Computed values

When a neutral O vacancy (site 3 of 4) in Cu2As2O7 (C2/c) (44-atom cell) is calculated with PBEsol (remark: not the ground state; doubtful: the moment doesn't fit the electron count, so bands are partly filled on this k-mesh), the density of states within about 0.4 eV of the Fermi level is 0.262 states/eV per atom, the spin polarisation near the Fermi level is -0.65 %, the net spin moment of the cell is 3.855 μB and the largest spin moment on one atom is 0.594 μB.